{"compound": "near-interface dangling-bond defect on a Si atom bonded to three O atoms, in SiO2 on (001) silicon (model 2)", "system": "2.6 Å into the amorphous SiO2 from interface 1, total charge 0, reaction: Si• + HF → Si-F + H", "method": "HISS", "remark": "one path at one site in one model; may include a change elsewhere in the stack; not checked against measurements", "reaction energy from separated reactants to separated products [eV]": -1.18}
{"compound": "N dangling bond bonded to two Ga and one Al, close to the interface of Si3N4 on polar Al0.25Ga0.75N faces", "system": "0.8 Å into the Al0.25Ga0.75N from interface 2, the N face, (000-1), of Al0.25Ga0.75N against Si3N4, total charge 0, reaction: N• + H2 → N-H + H", "method": "r²SCAN+rVV10", "remark": "one path at one site in one model; not checked against measurements", "reaction energy from separated reactants to separated products [eV]": -0.19}